Compound & Theory & Result \\
\hline
Ba3MgNb2O9 (01-11) (P-3m1)/AuBr (001) (P42/ncm) & r²SCAN+rVV10 with HSE06 band edges & valence band offset Ev(Ba3MgNb2O9) − Ev(AuBr) -0.429 eV; conduction band offset Ec(Ba3MgNb2O9) − Ec(AuBr) 1.33 eV \\
R-3c TeO3(11-20) on I-42d AgGaTe2(110) & r²SCAN+rVV10 & work per unit area to separate the interface into two free surfaces 1.74 J/m²; shortest distance across the interface 1.85 Å; interface dipole potential 1.16 eV \\